DFT results

At the r²SCAN+U level, Np$_2$AmO$_6$ (space group P$\bar{3}$m1, trigonal) shows a formation energy of -3.51 eV per atom.